Computed values

| formula | space group | system | method | remark | result | experimental value |
|---|---|---|---|---|---|---|
| Sr$_2$GeSe$_4$ | Ama2, #40 | - | r2SCAN+rVV10 and r2SCAN | signs depend on the cell's orientation | e15 coefficient -0.62 C/m²; e24 coefficient 0.26 C/m²; e31 coefficient -0.45 C/m²; e32 coefficient 0.08 C/m²; e33 coefficient 0.37 C/m² | - |
| delafossite AgAlO$_2$ | R-3m, #166 | - | hybrid DFT (HSE06) | - | high-frequency dielectric constant 4.89; refractive index (RI) 2.21; birefringence magnitude 0.090; reflectance in the transparent region below the gap 0.142; electronic polarizability 5.93 Å³ per formula unit | - |
| MnFeO(BO$_3$) | Pnma, #62 | - | r2SCAN+U and HSE06 | - | static dielectric constant 15.2 | - |
| CsCl-type KCl | - | - | r2SCAN and r2SCAN+rVV10 | - | highest infrared-active longitudinal optical mode frequency 212 1/cm | KCl (NaCl structure, Fm-3m): zone-centre LO phonon = 212 cm⁻¹ (electric-field-induced Raman) |
| CaLaFeWO$_6$ | P1, #1 | - | r2SCAN+U and HSE06 | signs depend on the cell's orientation | piezoelectric modulus d$_{21}$ 0.0 pC/N; piezoelectric modulus d$_{22}$ 0.2 pC/N; piezoelectric modulus d$_{23}$ -0.1 pC/N; piezoelectric modulus d$_{24}$ -1.0 pC/N; piezoelectric modulus d$_{25}$ -0.3 pC/N; piezoelectric modulus d$_{26}$ -1.9 pC/N | - |
| lithium beryllium phosphide (LiBeP) | P4/nmm, #129 | - | DFT (r2SCAN) | - | energy above the hull (EAH) 0.0 meV/atom; cohesive energy 3.59 eV/atom; ρ$_{calc}$ 1.99 g/cc | density = 1.98 g/cm³ (anti-PbFCl type) |
| Ni$_2$FeAsO$_6$ | R3, #146 | temperature: 600 K | r2SCAN+U | - | 100 × F$_{cubic}$/F$_{harmonic}$ at classical thermal displacements 19; percentage share of four-phonon interactions in the scattering of heat-conducting phonons 7; percentage of lattice thermal conductivity from wave-like tunnelling 8 | - |
| yttrium scandium nitride (YSc$_2$N$_3$) | P-3m1, #164 | - | HSE06 with spin–orbit coupling | - | Seebeck coefficient at zero doping and T = 600 K -286 μV/K; Seebeck coefficient at zero doping and T = 900 K -196 μV/K | - |
| HfS2 | P21/m | - | DFT (r2SCAN) | - | average volume per atom 20.1 Å³/atom | - |
| CuZnMnSnSe4 | I-4 | - | r2SCAN+rVV10 | may be too low, without LO-TO splitting | frequency of the highest phonon mode 228 1/cm | - |
| Rb2CuCl4 | Cmce | - | r2SCAN+rVV10 | - | energy above the hull (EAH) 0.0 meV/atom; cohesive energy 3.27 eV/atom; ρ$_{calc}$ 3.24 g/cc | - |
| skutterudite IrP3 | Im-3 | P 2p core level, reference: CoP, in space group 62 | DFT (r2SCAN) | - | VBM-referenced binding energy (BE) 130.10 eV; shift in binding energy 0.60 eV; initial-state contribution to the core-level shift 0.21 eV; final-state contribution to the core-level shift 0.39 eV | - |